When the reaction Ir(MeCp)(cod)* + O* → Ir(MeCp)* + cyclo[CH(O)CH2CH2CHCHCH2CH2CH]* on Ir(111) precovered with 7.4 O per nm² (1.61 nm² cell, cod: 1,5-cyclooctadiene) is calculated with harmonic transition-state theory on rev-vdW-DF2 (remark: this method missed its lab check on clean surfaces' barriers; includes a transfer of charge that depends on the cell, and is probably overstated; DFT didn't follow the whole path; may be too fast, as any rise to the separated fragments isn't counted), the lg(kf/s⁻¹) at 200 °C, site-normalised, unit coverages is -12.5, the lg(kf/s⁻¹) at 300 °C, site-normalised, unit coverages is -7.9 and the lg(kf/s⁻¹) at 400 °C, site-normalised, unit coverages is -4.6.
We ran DFT-r2SCAN on the strontium–carbon complex (SrHf–CO) in baddeleyite-type HfO2 (charge +2, on the O site with 3 Hf at 2.04 to 2.14 Å) (remark: such values missed their lab check) and found that its initial-state O 1s core-level binding energy shift relative to the pristine crystal for an atom 1.6 Å from the defect center is 2.77 eV, its initial-state O 1s core-level binding energy shift relative to the pristine crystal for an atom 1.9 Å from the defect center is -0.05 eV, its initial-state O 1s core-level binding energy shift relative to the pristine crystal for an atom 2.8 Å from the defect center is -0.30 eV, its initial-state O 1s core-level binding energy shift relative to the pristine crystal for an atom 2.9 Å from the defect center is 0.00 eV, its initial-state O 1s core-level binding energy shift relative to the pristine crystal for an atom 3.2 Å from the defect center is -0.11 eV and its initial-state O 1s BE shift vs. pristine bulk (one atom at 3.3 Å from the defect center, lower-valued of 2 distinct environments there) is -0.11 eV.
We ran RPBE on rescaled r2SCAN geometries on an additional Br atom in a-TaN (mean over cells, without zero-point energy) (remark: not checked against measurements; a saddle's energy may be too low, if the glass itself settled; a cell of the glass isn't fully settled; the settled glass's own saddles weren't calculated, which makes the barrier unsure; for H in metallic glasses such barriers are mostly above the measured ones; a learned potential made the glass) and found that its activation energy for permeation per atom relative to Br2 gas is 5.49 eV.
When gaseous MoF5(hmds) (name: (bis(trimethylsilyl)amido)pentafluoromolybdenum) is calculated with B2GP-PLYP-D3(BJ)//ωB97X-D3(BJ) (remark: not checked against measurements; the ion is at best metastable), the adiabatic ionization energy is 9.57 eV.
When the magnesium–beryllium complex (MgGa–BeGa) in wurtzite GaN (space group P6_3mc, No. 186) (net spin 0 μB at charge 0 and 1 μB at charge -1) is calculated with DFT-r2SCAN (remark: one charge is never the lowest (negative U); the spin is unsure; one vibration describes it poorly; one charge would lose its carrier to a band; such values missed their lab check), the ħω_eff, charge state q = 0, along the 0/-1 configuration coordinate is 45 meV and the ħω_eff, charge state q = -1, along the 0/-1 configuration coordinate is 53 meV.
When Bi on Se's site in MgZnSe2 (space group P-4m2) (an ordered alloy, in the growth that favours it most, with chemical potentials relative to the elements of 0 eV for Bi and -1.66 eV for Se) is calculated with r2SCAN+rVV10 with HSE06 band edges (remark: an unsure finite-size correction; not checked against measurements), the defect formation energy at the valence band maximum (q = +3) is 0.20 eV.
When the amorphous phase of ZrSiO4 is calculated with HSE06 on r2SCAN+rVV10 cells (remark: a learned potential made the glass), the theoretical bandgap including band-tail states is 5.51 eV.
When the reaction Al-O + HBr → Al-Br + H-O of one molecule with one Al-O bond in amorphous phase of Al2SiO5 (at one 1.92 Å bond picked for a low transition state and for a low product, with the attacked Al bonded to 5 O, and the leaving O to 3 Al at angles of 124° and 127° to the bond, at the transition state) is calculated with r2SCAN+rVV10 (remark: a learned potential made the glass), the partial-Hessian imaginary frequency (remaining host atoms fixed) is 162 1/cm, the Al–O distance (attacked atom to leaving atom) is 2.12 Å, the Al–Br distance (attacked atom to the molecule's Br) is 2.97 Å, the Br(molecule)–H(transferred) distance is 1.51 Å and the separation between the departing oxygen and the hydrogen being transferred is 1.54 Å.
We ran collision-limit rate theory on PW6B95-D3(BJ)//ωB97X-D3(BJ) on the gas-phase ligand exchange TiHBr3 + AlH3 → TiH2Br2 + AlH2Br (remark: not checked against measurements; no saddle was found, and the real rate may be far lower; the pair may be trapped as a complex) and found that its upper bound on log10(k∞/cm³ molecule⁻¹ s⁻¹) at 100 °C is -13.7, its upper bound on log10(k∞/cm³ molecule⁻¹ s⁻¹) at 200 °C is -12.5, its upper bound on log10(k∞/cm³ molecule⁻¹ s⁻¹) at 300 °C is -11.6 and its upper bound on log10(k∞/cm³ molecule⁻¹ s⁻¹) at 400 °C is -11.0.
We ran HSE06 ΔSCF on r2SCAN geometries on an O atom (neighbours Ga at 1.88 Å (which has 4 O), Zn at 1.95 Å (4 O), In at 2.24 Å (5 O); 3.81 Å from the defect) at an O vacancy holding one H (charge -1; as H on metal; the missing O was bonded to 4 In; nearest metals In at 1.9 Å, In at 2.1 Å, In at 2.4 Å, In at 2.9 Å and Ga at 3.5 Å) in amorphous indium gallium zinc oxide with an atomic ratio of In:Ga:Zn = 3:2:1 (remark: not checked against measurements; a learned potential made the glass; it may ionize in a larger cell; metals trap two of the electrons, and in HSE06 such forms are almost never as stable as charge +1; without the cell's charged background, about 0.2 eV higher per unit of positive charge) and found that its oxygen 1s core-level binding energy minus its mean value in the film without defects is -0.72 eV.
We ran harmonic transition-state theory on RPBE//rev-vdW-DF2 on the reaction TaCp(CO)4* → TaCp(CO)3* + CO* on N-terminated ε-TaN(10-11) and found that its base-10 logarithm of the forward reaction rate constant in s⁻¹ at 200 °C is 10.3, its base-10 logarithm of the forward reaction rate constant in s⁻¹ at 300 °C is 11.0, its base-10 logarithm of the forward reaction rate constant in s⁻¹ at 400 °C is 11.4, its 300 °C reverse rate constant per site at unit coverages, log10(k/s⁻¹) is -1.6 and its log10 of the reactive uptake coefficient per gas-surface collision at T = 300 °C is 0.0.
When the reaction In* + CH3CN(g) → In(CH3CN)* at a top In atom (originally bonded to 6 F) on (01-12)-oriented InF3 surface (1.17 nm² cell) is calculated with RPBE//r2SCAN+rVV10 (remark: not checked against measurements), the ΔE of ligand uptake is -0.31 eV.
When a rhenium dopant on a zinc site (ReZn) in wurtzite OZn (space group P6_3mc, No. 186) (in its lowest form at each charge) is calculated with HSEsol (remark: not checked against measurements), the defect relaxation volume in charge state +2 at EF = E_VBM is 11.7 Å³, the ΔV_rel (q = +2, EF = EC) is 16.4 Å³, the biaxial strain coefficient of the formation energy ((001) plane, tensile strain positive) in charge state +2, Fermi energy at the valence-band maximum is -211 meV/%, the minimum ∂E_form/∂ε over orientations, uniaxial tension along [100] with lateral relaxation, charge state +2, Fermi level at Ev is -83 meV/% and the strain coefficient of the formation energy (tension positive) for uniaxial loading along [100] with free lateral relaxation, most positive over orientations, charge +2, Fermi level at EV is -8 meV/%.
We ran LAK on r2SCAN geometries on a Zn atom (bonded to 4 O; 3.88 Å from the defect) at interstitial H (charge -1; as H on metal; nearest metals Zn at 1.6 Å, Zn at 1.7 Å, Ga at 2.5 Å, Zn at 2.9 Å and Zn at 2.9 Å) in a-GaZnO (Ga:Zn = 1:2) (remark: such values missed their lab check; a learned potential made the glass; usually not the lowest form at this charge; includes a lasting rearrangement of the glass) and found that its nuclear quadrupole coupling constant C_Q of ⁶⁷Zn is -21.2 MHz.
When the aqueous cleavage of the Si-O bond of SiF3-OSi(OH)3 (a cluster model of SiO2) by OH⁻ (6 further explicit waters, etchant at 1 mol/L, associative path) is calculated with ωB97M-V/SMD//B3LYP-D4 (remark: this method missed its lab check; no saddle was found, so a constrained structure stands in for it), the sixth-TS electronic energy referenced to the separated reactants, Si-O breaks is -128.8 kJ mol⁻¹.
When an In atom (neighbours O at 2.05, 2.05, 2.10 and 2.17 Å; nearest metal Ga at 3.22 Å; 2.55 Å from the defect) at an O vacancy (charge +2; the missing O was bonded to 3 In and 1 Zn; nearest metals Zn at 2.4 Å, In at 2.4 Å, In at 2.5 Å, In at 2.7 Å and In at 2.9 Å) in amorphous indium gallium zinc oxide with an atomic ratio of In:Ga:Zn = 1:3:6 is calculated with LAK ΔSCF on r2SCAN geometries (remark: not checked against measurements; a learned potential made the glass; includes a lasting rearrangement of the glass; without the cell's charged background, about 0.2 eV higher per unit of positive charge), the indium 3d core-level binding energy minus its mean value in the film without defects is 0.67 eV.